| Compound | Space group | Case | Theory | Remark | Result |
|---|---|---|---|---|---|
| monoclinic ZrO2 | P21/c | Cl on O's site next to a vacancy of O, charge -2, spin 1/2, on the O site with 4 Zr at a mean 2.21 Å and the O site with 3 Zr at a mean 2.09 Å, about C1 symmetry, nucleus: Zr with 5 O at 2.13 to 2.45 Å and 1 Cl at 2.41 Å, 3.19 Å from the atom with the most spin | HSE06 hybrid DFT | hardly checked against measurements for such a metal; the orbital term is left out, and may be large; the isotropic part lacks core polarization | anisotropic component (A∥ − A_iso)/2 of the ⁹¹Zr hyperfine tensor 5.74 MHz |
| H2 adsorbed on Ir(111) precovered with 5.8 CO per nm² | - | 1.03 nm² cell | r²SCAN+rVV10//rev-vdW-DF2 | the same calculation in rev-vdW-DF2 missed its lab check on clean surfaces | E_ads (negative if bound) -0.09 eV; ΔE_ads relative to the clean surface (positive = weaker adsorption) -0.04 eV |
| gas-phase reaction Ti(CH2SiMe3)(NMe2)3 → Ti(NMe2)3 + CH2SiMe3 | - | - | a collision-limit estimate on ωB97M-V//PBE0-D3(BJ) | not checked against measurements; unsure, as CCSD(T) disagrees | upper limit of log10 k∞ (k∞ in s⁻¹) at 200 °C -9.4; upper limit of log10 k∞ (k∞ in s⁻¹) at 300 °C -4.1; upper limit of log10 k∞ (k∞ in s⁻¹) at 400 °C -0.5 |
| bare Cu(100) | - | ordered monolayer of the phosphonic acid C18H39O3P (R-PO(OH)2 → RPO3H* + ½ H2, R = octadecyl), 3.94 molecules per nm², 1 per cell | r²SCAN+rVV10 on rev-vdW-DF2 geometries | this kind of calculation missed its lab check; such changes were mostly too negative | ΔWF upon coating -1.47 eV |
| the aqueous conversion of [Ru(C3H6NO2)(H2O)4]²⁺ (octahedral, doublet, ligand bound by 1 amine N and 1 carboxyl O) to [Ru(C3H7NO2)(OH)(H2O)4]²⁺ (octahedral, doublet, ligand bound by 1 carboxyl O, protonated at amine N) | - | balanced by liquid water; ligand, in any protonation state: β-alaninate | ωB97M-V/SMD//B3LYP-D4 with no outer waters | not checked against measurements | ΔG°(25 °C) 14.6 kJ/mol |
| an isolated pair of neutral Ne and Pd atoms | - | lowest electronic state found, relative to the separate atoms | scalar-relativistic CCSD(T) | not checked against measurements | pair potential V(r) at r = 0.6 Å 500.9 eV; pair potential V(r) at r = 0.7 Å 293.9 eV; pair potential V(r) at r = 0.8 Å 180.9 eV; pair potential V(r) at r = 0.9 Å 114.4 eV; pair potential V(r) at r = 1 Å 72.68 eV; pair potential V(r) at r = 1.1 Å 45.91 eV |
| bare rutile SnO2(110) | - | etch step CHF3(g) → CF2 (near the surface, with no covalent bond to it) + F (on 1 Sn) + H (on 1 O) (CHF3 breaking its C-F bond), 1.29 nm² cell | transition-state theory on r²SCAN+rVV10 | not checked against measurements; sensitive to the slab's thickness | log10 of the forward rate per vacant site (s⁻¹) from the gas at a reactant partial pressure of 1 Torr and 250 °C 3.3; log10 of the forward rate per vacant site (s⁻¹) from the gas at a reactant partial pressure of 1 Torr and 600 °C 3.0; decadic logarithm of the barrier-crossing rate constant in s⁻¹ from the adsorbed state at 25 °C 3.3; decadic logarithm of the barrier-crossing rate constant in s⁻¹ from the adsorbed state at 250 °C 7.4; decadic logarithm of the barrier-crossing rate constant in s⁻¹ from the adsorbed state at 600 °C 9.7 |
| CCHCHCHC adsorbed on the Pt(111) surface | - | - | rev-vdW-DF2 | - | closest C(ads)–Pt(surf) contact 1.99 Å; longest carbon-carbon bond length in the adsorbate 1.41 Å; length of the C–H bond in the adsorbed state 1.09 Å |
| glassy Ga2O3 | - | O atom (bonded to 3 Ga; 2.16 Å from the defect) at an O vacancy holding one H (charge +1; as H on metal; the missing O was bonded to 3 Ga; nearest metals Ga at 1.8 Å, Ga at 2.0 Å, Ga at 2.3 Å, Ga at 3.1 Å and Ga at 3.2 Å) | HSE06 on r²SCAN geometries | such values missed their lab check; a learned potential made the glass | ¹⁷O NMR quadrupolar coupling parameter C_Q 5.27 MHz |
| Σ29 (520)[001] symmetric tilt grain boundary in fluorite CoSi2 | - | - | r²SCAN + Landauer transport | this method missed its lab check on pure metals' clean boundaries | spin-up specific resistance 4.40 fΩ m²; RA of the spin-down channel alone 4.31 fΩ m² |
| a-MoO3 with 4.1 OH/nm² (Mo native oxide model) | - | reaction O-H* + MoF6 → O-MoF5* + HF, at a gas pressure of 10 Pa, in a 1.46 nm² simulation cell | transition-state theory on optB88-vdW//r²SCAN+rVV10 | r2SCAN+rVV10 missed its lab check on sticking probabilities; a higher saddle may lie on the way; an unconfirmed saddle; an upper limit; from a constrained structure, not a true saddle; one patch of a glass that a learned potential made | Arrhenius activation energy at 250 °C, relative to the adsorbed state 1.03 eV; log10 of the rate constant from the adsorbed state in s⁻¹ at 250 °C 3.5; log10 of the reactive sticking probability at 250 °C -11.7 |
| the gas-phase ion-pair formation e⁻ + SiMe3(CF3) → SiMe2(CF3)⁺ + CH3⁻ + e⁻ | - | - | ωB97M-V//ωB97X-D3(BJ) | not checked against measurements | thermochemical threshold at 0 K 11.16 eV |
| Cl/Si(100)-(2×1) (1 ML, one Cl per dimer atom) | - | surface Cl atom (bonded to Hf of the adsorbate; 2.1 Å above the adsorbate-free surface's top heavy atom) beside reacted HfF4 (turned into ClF4Hf (with Cl from the slab, on Si)), 0.85 nm⁻² coverage | r²SCAN ΔSCF on r²SCAN+rVV10 geometries | its lab check passed, but had no case like this; other products may be lower | Cl 2p3/2 XPS binding energy referred to the vacuum level of the surface before adsorption and calibrated to a single measured peak 204.15 eV |
| gaseous ZrCl3(NHtBu) | - | name: (tert-butylamido)trichlorozirconium | r²SCAN-D4//ωB97X-D3(BJ) | not checked against measurements | vertical ionization energy 9.04 eV; adiabatic ionization potential 8.52 eV; vertical EA 0.49 eV; electron affinity E(optimized neutral) − E(optimized anion) 0.94 eV; anion VDE 1.42 eV |
| gas-phase ion-pair formation e⁻ + Me2SO2 → CH3SO2⁻ + CH3⁺ + e⁻ | - | parent molecule: dimethyl sulfone | ωB97M-V//ωB97X-D3(BJ) | not checked against measurements | thermochemical threshold at 0 K 10.28 eV |
| N on O's site in amorphous In-Ga-Zn oxide (In:Ga:Zn = 1:2:1) | - | at an O site originally bonded to Ga at 1.84 Å, Ga at 1.93 Å, In at 2.10 Å, Zn at 2.30 Å | HISS | a learned potential made the glass; not checked against measurements, and a related check on crystals missed; a single hole may be bound too weakly; one site in one model | effective correlation energy U -1.14 eV |
| the gas-phase dissociative electron attachment e⁻ + RuCp(CO)2 → Ru(CO)2 + Cp⁻ | - | - | B2GP-PLYP-D3(BJ)//ωB97X-D3(BJ) | not checked against measurements | thermochemical threshold at 0 K 2.33 eV |
| the aqueous cleavage of the Si-O bond of Si(OH)3-OSiH3 (a cluster model of SiO2) by water (helped by H3PO4) | - | 3 further explicit waters, etchant at 1 mol/L, associative path | LC-ωPBE-D3(BJ)/SMD//B3LYP-D4 | this method missed its lab check; in ωB97M-V/SMD it lies below a neighboring minimum, so is no barrier from that side | G_rel of the 3rd TS (H transfer, T = 25 °C, zero at separated reactants) 70.7 kJ/mol; ΔG_TS4 relative to the sum of the isolated reactants (Si-O scission, T = 25 °C) 83.2 kJ/mol |
| NaPd3O4 | No. 223 | r2SCAN-relaxed structure | HSE06 hybrid DFT | - | average Fermi velocity 5.01 ×10⁵ m/s |
| pair of neutral Si and Tc atoms in vacuum | - | state: lowest found, energy reference: free atoms | scalar-relativistic MP2 | not checked against measurements | pair potential V(r) at r = 1.8 Å -1.577 eV; pair potential V(r) at r = 2 Å -2.901 eV |
| gas-phase dissociative ionization e⁻ + GeMe(NH2)2 → Ge(NH2)2 + CH3⁺ + 2 e⁻ | - | - | CCSD(T)//ωB97X-D3(BJ) | not checked against measurements | thermochemical threshold at 0 K 10.81 eV |
| gas-phase dissociative ionization e⁻ + Co(CO)2(NO)(NCMe) → Co(CO)(NO)(NCMe)⁺ + CO + 2 e⁻ | - | NCMe: acetonitrile | ωB97M-V//ωB97X-D3(BJ) | not checked against measurements; far from the other functionals; spin-contaminated | thermochemical threshold at 0 K 7.23 eV |
| 4H-SiC | - | N in an interstitial position paired with H in an interstitial position, polytype 4H, total charge Q = 0, local symmetry Cs | HSE06 at r²SCAN's lattice | - | H-C bond distance at the defect site 1.097 Å; N-C bond distance at the defect site 1.404 Å |
| monoclinic HfO2 | No. 14 | H in an interstitial position paired with H in an interstitial position, spin state with total moment 1 μB for defect charge -1 and 0 μB for defect charge -2, metastable form of the defect at charge -2 | r2SCAN meta-GGA | one charge is never the lowest (negative U); the pair isn't bound at some charges | configuration-coordinate difference ΔQ between the q = -1 and q = -2 equilibrium geometries 4.71 amu^½ Å; maximum ionic displacement between the -1 and -2 charge states 0.92 Å |
| CuCl (110) surface | - | ligand transfer Cl* + Hacac → acac* + HCl, which hands acac to a top Cu atom (originally bonded to 3 Cl), 1.60 nm^2 surface supercell | rev-vdW-DF2//r²SCAN+rVV10 | r2SCAN+rVV10 missed its lab check on barriers; a lower path may exist; the product has a lower form; the whole slab distorted, so it may not be the real surface | overall activation energy with desorption included, taken as the largest climb from any state to a later one 1.80 eV |
| CaAuSn | No. 44 | crystal structure from r²SCAN, cell edges a, b, c in order of increasing length | LAK | - | ρ₀λ product along a (constant mean free path approximation) 32.8 ×10⁻¹⁶ Ω m²; ρ₀λ product along b (constant mean free path approximation) 17.3 ×10⁻¹⁶ Ω m²; resistivity–mean free path product for transport along c, constant-λ approximation 40.8 ×10⁻¹⁶ Ω m²; ρ0λ from the directionally averaged conductivity in the constant-mean-free-path approximation 26.6 ×10⁻¹⁶ Ω m² |
| low-density a-InGaZnO4 (ρ = 5.53 g/cm³) | - | O atom (bonded to 1 In, 1 Ga and 1 Zn; 2.76 Å from the defect) at an O vacancy holding two H (charge 0; as two H on metals; the missing O was bonded to 1 Ga and 2 Zn; nearest metals Zn at 1.7 Å, Ga at 2.2 Å, Zn at 2.6 Å, Zn at 3.3 Å and Ga at 3.7 Å) | HSE06 on r²SCAN geometries | such values missed their lab check; a learned potential made the glass; includes a lasting rearrangement of the glass | ¹⁷O NMR quadrupolar coupling parameter C_Q 5.61 MHz |
| pair of neutral Kr and Ta atoms in vacuum | - | state: lowest found, energy reference: free atoms | scalar-relativistic r²SCAN | not checked against measurements; lacks spin-orbit coupling, which matters here | pair potential V(r) at r = 1.1 Å 142.7 eV; pair potential V(r) at r = 1.2 Å 94.74 eV; pair potential V(r) at r = 1.3 Å 63.50 eV; pair potential V(r) at r = 1.4 Å 43.02 eV; pair potential V(r) at r = 1.5 Å 29.16 eV; pair potential V(r) at r = 1.6 Å 19.82 eV |
| Sn in place of one Ni atom in the top plane of the ferromagnetic Ni(111) surface | - | - | RPBE on rescaled rev-vdW-DF2 geometries | the same calculation in rev-vdW-DF2 missed its lab check on pure metals | substitution energy (Sn taken from solid α-Sn, Ni returned to ferromagnetic solid Ni) -1.39 eV; seg. energy (ref. like site at depth 4.0 Å, negative favors this site) -1.45 eV |
| bare Si0.5Ge0.5(100), with buckled dimers (p(2×2)) | - | C atom (bonded to 3 H and C) of intact adsorbed acetic acid, coverage 0.82 per nm² | r²SCAN ΔSCF on r²SCAN+rVV10 geometries | not checked against measurements; one random arrangement of the alloy; less sure, as electrons probably drifted into a level that the hole pulls down | C 1s binding energy shift relative to C bonded to 3 H and C in gas-phase AcOH -0.21 eV; core-hole screening contribution to the C 1s binding energy shift with respect to C bound to 3 H and another C in gaseous AcOH -1.71 eV |
| acid attack by aqueous H3O⁺ on the silicon nitride model cluster Si(NH2)2F-NHSiH3 with hydrolysis of its Si–N bond | - | 2 additional explicit waters, etchant concentration 1 mol/L, associative mechanism, alternative to the lowest-energy path located | DLPNO-CCSD(T)/CBS//B3LYP-D4 plus ωB97M-V/SMD solvation | this method missed its lab check; rough, as a constrained structure stands in for a saddle; ωB97M-V's Si-N barriers are far below those from measured etch rates | free energy of activation ΔG_act (25 °C, max. rise from reactants or any prior minimum) 72.8 kJ/mol |
| rutile TiO2/ZrO2 (100) superlattice | - | 2 and 2 cation planes in turn, stress-free, space group Pc, the ideal rutile cell's axes, single domain at 0 K and fixed strain | r²SCAN+rVV10 with PBEsol's Born charges and ε∞ | this method missed its lab check; the cell is polar, so this may be a frozen ferroelectric's response; undoped rutile TiO2 comes out much too soft | min. principal dielectric constant (static) 34.8; median eigenvalue of the static permittivity tensor εs 43.8; highest principal value of the static permittivity tensor 50.2 |